DFT results

| Formula | Symmetry | Case | Theory | Remark | Result |
|---|---|---|---|---|---|
| gaseous GeH3(NH2) | - | name: aminogermane | ωB97M-V without VV10//ωB97X-D3(BJ) | not checked against measurements | static isotropic electronic polarizability α_iso 6.35 Å³ |
| molecular H2 interstitial defect in amorphous InZnO (In/Zn = 1/5) | - | mean over sites beside voids | HSE06 + transition-state theory with r²SCAN prefactors | a learned potential made the glass; not checked against measurements | log10 of the lowest-barrier hop rate per second, H2 → H on metal + hydroxyl, charge 0, 100 °C 6.4; log10 of the lowest-barrier hop rate per second, H2 → H on metal + hydroxyl, charge 0, 250 °C 8.0; log10 of the lowest-barrier hop rate per second, H2 → H on metal + hydroxyl, charge 0, 400 °C 8.9 |
| titanium silicide TiSi | Pnma | bound C–vacancy pair, with the vacancy on the Si site, | PBEsol on rescaled r²SCAN geometries | not checked against measurements | log10 of the vacancy concentration per host atom required to trap 50% of the C at 100 °C -34.4; log10 of the vacancy concentration per host atom required to trap 50% of the C at 400 °C -19.5; log10 of the vacancy concentration per host atom required to trap 50% of the C at 800 °C -12.6 |
| aqueous species VO(O2)(OH)2⁻ | - | roughly square pyramidal, singlet, ligand bound by 2 O; ligand, in any protonation state: peroxide | ωB97M-V/SMD//B3LYP-D4 with no outer waters | - | highest occupied molecular orbital (HOMO) energy -9.224 eV; LUMO level (possibly a diffuse orbital) 0.317 eV; continuum solvation free energy ΔG_solv -276.7 kJ mol⁻¹; dipole moment (origin at the center of mass) 4.76 D |